DFT results

| Formula | Symmetry | System | lab value | Theory | Result |
|---|---|---|---|---|---|
| HfSn3S5Se3 | Cm, #8 | Te_Se defect (site 2 of 3), 1 in 6 | - | r2SCAN meta-GGA | length of lattice vector a 12.85 angstrom; unit cell dimension b 7.693 angstrom; lattice parameter c 7.458 angstrom; average of the 3 shortest interatomic distances from the doping site 2.867 angstrom; ΔV/V (per-atom volumes) 1.759 % |
| Cr4VTe8 | P-3m1, #164 | Br_Te defect (4-fold site), 1 in 16 | - | DFT (PBEsol) | length of lattice vector a 7.740 angstrom; lattice parameter c 5.931 angstrom; average of the 4 shortest interatomic distances from the doping site 2.659 angstrom; ΔV/V (per-atom volumes) 0.261 % |
| MnCo2Ge | Fm-3m, #225 | Li_Ge defect, 1 in 8 | - | r2SCAN meta-GGA | length of lattice vector a 5.667 angstrom; average of the 8 shortest interatomic distances from the doping site 2.475 angstrom; ΔV/V (per-atom volumes) -0.955 % |
| RhNi3Ge4 | Pm, #6 | - | - | r2SCAN meta-GGA | length of lattice vector a 5.383 angstrom; unit cell dimension b 3.423 angstrom; lattice parameter c 5.990 angstrom |
| GaAlB2N4 | P3m1, #156 | Ge_Ga defect (site 1 of 2), 12.5% Ge | - | r2SCAN meta-GGA | length of lattice vector a 2.856 angstrom; lattice parameter c 19.05 angstrom; average of the 4 shortest interatomic distances from the doping site 1.915 angstrom; ΔV/V (per-atom volumes) 0.328 % |
| Mg2YAg | Cmcm, #63 | - | - | r2SCAN meta-GGA | length of lattice vector a 4.446 angstrom; unit cell dimension b 10.41 angstrom; lattice parameter c 8.062 angstrom |
| Fe3Co4Ni5 | P2/m, #10 | Cu_Ni defect (site 1 of 3), 1 in 10 | - | r2SCAN meta-GGA | length of lattice vector a 4.964 angstrom; unit cell dimension b 3.557 angstrom; lattice parameter c 7.764 angstrom; average of the 12 shortest interatomic distances from the doping site 2.502 angstrom; ΔV/V (per-atom volumes) 0.458 % |
| CsAlCl4 | Pnma, #62 | Te_Cl defect (site 1 of 3), 1 in 32 | - | HSE06 hybrid DFT | length of lattice vector a 11.90 angstrom; unit cell dimension b 7.283 angstrom; lattice parameter c 9.834 angstrom; avg. dopant–NN distance 2.576 angstrom; ΔV/V (per-atom volumes) 2.343 % |
| Bi2SSe2 | Pnma, #62 | - | - | HSE06 hybrid DFT | length of lattice vector a 12.05 angstrom; unit cell dimension b 4.076 angstrom; lattice parameter c 11.44 angstrom; mass per unit volume 7.186 g/cm^3; mean nearest-neighbour (NN) spacing 2.705 angstrom; separation of the closest pair of atoms 2.668 angstrom |
| Zr2Si | I4/mcm, #140 | Co_Zr defect, 1 in 16 | - | r2SCAN meta-GGA | length of lattice vector a 6.556 angstrom; lattice parameter c 5.295 angstrom; average of the 15 shortest interatomic distances from the doping site 3.164 angstrom; ΔV/V (per-atom volumes) -2.210 % |
| Co2AgCu | I4/mmm | - | - | r2SCAN meta-GGA | length of lattice vector a 3.575 angstrom; lattice parameter c 8.017 angstrom; mass per unit volume 9.375 g/cm^3; mean nearest-neighbour (NN) spacing 2.528 angstrom; separation of the closest pair of atoms 2.528 angstrom |
| Pb2CdSe2Te | Immm, #71 | - | - | r2SCAN meta-GGA | length of lattice vector a 4.340 angstrom; unit cell dimension b 6.145 angstrom; lattice parameter c 13.00 angstrom; mass per unit volume 7.779 g/cm^3; mean nearest-neighbour (NN) spacing 3.001 angstrom; separation of the closest pair of atoms 2.915 angstrom |
| HfNbO4 | P-421m, #113 | F_O defect (next to 2 Hf and 1 Nb), 1 in 16 | - | r2SCAN meta-GGA | length of lattice vector a 4.857 angstrom; lattice parameter c 6.285 angstrom; average of the 3 shortest interatomic distances from the doping site 2.271 angstrom; ΔV/V (per-atom volumes) 0.967 % |
| Ruddlesden-Popper Ba2SnO4 | I4/mmm, #139 | P_O defect (next to 2 Sn), 1 in 20 | - | HSE06 hybrid DFT | length of lattice vector a 4.259 angstrom; lattice parameter c 13.25 angstrom; average of the 2 shortest interatomic distances from the doping site 2.411 angstrom; ΔV/V (per-atom volumes) 5.126 % |
| Nb3MnS6 | P6322 | - | a = 5.782, c = 12.629 Å (ordered 2s-NbS2 superstructure, X-ray powder diffraction) | r2SCAN meta-GGA | length of lattice vector a 5.823 angstrom; lattice parameter c 12.56 angstrom |
| RbScS2O8 | P-3, #147 | - | - | HSE06 hybrid DFT | length of lattice vector a 5.255 angstrom; lattice parameter c 8.254 angstrom |
| C14 TiCr2 | - | - | a = 4.932, c = 7.961 Å (γ2, hexagonal high-temperature form, X-ray diffraction) | r2SCAN meta-GGA | length of lattice vector a 4.855 angstrom; lattice parameter c 7.785 angstrom; mass per unit volume 6.347 g/cm^3; mean nearest-neighbour (NN) spacing 2.519 angstrom; separation of the closest pair of atoms 2.380 angstrom |
| TiIrP | P31m, #157 | Te_P defect (9-fold site), 1 in 9 | - | r2SCAN meta-GGA | length of lattice vector a 6.282 angstrom; lattice parameter c 3.814 angstrom; average of the 9 shortest interatomic distances from the doping site 2.662 angstrom; ΔV/V (per-atom volumes) 3.565 % |
| ZnPS3 | - | Ag_Zn defect in a sheet, 1 in 6 | - | DFT (PBEsol) | length of lattice vector a 5.910 angstrom; unit cell dimension b 6.007 angstrom; thickness excluding van der Waals radii 4.164 angstrom; average of the 4 shortest interatomic distances from the doping site 2.562 angstrom; change in the in-plane area per atom -0.312 % |
| NaRhF6 | Fm-3m | - | - | r2SCAN meta-GGA | length of lattice vector a 8.249 angstrom |
| Hf3Zr4TiN8 | R-3m | S substituting for N (next to 3 Hf and 3 Zr), 1 in 16 | - | r2SCAN meta-GGA | length of lattice vector a 6.453 angstrom; lattice parameter c 15.92 angstrom; average of the 6 shortest interatomic distances from the doping site 2.453 angstrom; ΔV/V (per-atom volumes) 3.146 % |
| Rb2Cu2STe | Amm2, #38 | - | - | HSE06 hybrid DFT | length of lattice vector a 5.202 angstrom; unit cell dimension b 5.313 angstrom; lattice parameter c 15.41 angstrom |
| Cs2AgCuO4 | Amm2, #38 | - | - | HSE06 hybrid DFT | length of lattice vector a 5.695 angstrom; unit cell dimension b 5.296 angstrom; lattice parameter c 12.42 angstrom; mass per unit volume 4.443 g/cm^3; mean nearest-neighbour (NN) spacing 2.126 angstrom; separation of the closest pair of atoms 1.823 angstrom |
| ZnSe | - | Ni_Zn defect, 25% Ni | - | r2SCAN meta-GGA | length of lattice vector a 5.611 angstrom; average of the 4 shortest interatomic distances from the doping site 2.379 angstrom; ΔV/V (per-atom volumes) -2.834 % |